MnFe2Ni in Pmmm / PBE (remark: doubtful) / ΔEf: 0.0 eV/atom
CuPt-ordered In2PAs / SevenNet-l3i5 (machine-learned potential) / ΔEf: -0.2 eV/atom
Cu3Au-type PtNi3 / PBEsol (remark: doubtful: it includes the strain energy of another functional's geometry) / ΔEf: 0.0 eV/atom
Au3CuSn4 in P2/m / PBEsol / ΔEf: -0.2 eV/atom
ThCo2As2 in P4/nmm / PBEsol / ΔEf: -0.9 eV/atom
Cs3RbBa4I12 in Pm / LDA (remark: doubtful: it includes the strain energy of another functional's geometry) / ΔEf: -2.0 eV/atom
Pd2Pt2Br7Cl, free-standing 2D crystal / PBEsol / ΔEf: -0.4 eV/atom
In2Al3As5 in C2 / MACE-MPA-0 (machine-learned potential) / ΔEf: -0.4 eV/atom
MgCd5O6 in C2 / PBEsol / ΔEf: -1.3 eV/atom
PbGe5 in C2/m / r2SCAN+D3(BJ) (remark: doubtful: it includes the strain energy of another functional's geometry) / ΔEf: 0.2 eV/atom
In4AlGaAs3Sb3 in Cm / PBE / ΔEf: -0.2 eV/atom
Ti6BSi2 in P-62m / PBEsol / ΔEf: -0.7 eV/atom